DFT results

- ThAuH in Cmcm, (130) face: DFT-r2SCAN E_surf 1.17 J/m^2
- Sc7Ga(AsO4)8 in C2/m, (11-1) face: DFT-r2SCAN E_surf 0.70 J/m^2
- orthorhombic Fe3B in Pnma, (201) face: DFT-r2SCAN E_surf 2.69 J/m^2
- Ni4TlPb4Bi8 in P21, (010) surface, no spin: DFT-r2SCAN E_surf 0.12 J/m^2
- NaBiCd4O4(BO3)2 in Pnma, (011) face: DFT-r2SCAN (remark: may be polar) E_surf 0.87 J/m^2
- La2TiVO6 in P21/c, (010) surface: r2SCAN+U E_surf 1.33 J/m^2
- KBiO(SO4) in P-1, (110) face: DFT-r2SCAN E_surf 0.30 J/m^2
- Pb4TiIr3O14 in R-3m, (10-11) surface: DFT-r2SCAN E_surf 0.99 J/m^2